DFT results

Formula & Space group & Method & Remark & Energy of formation [eV per atom] \\
\hline
SnZn4Te2Se3 & Cm & DFT-PBEsol & - & -0.44 \\
InGa3SbAs3 & Pm & DFT (LDA) & doubtful: it includes the strain energy of another functional's geometry & -0.17 \\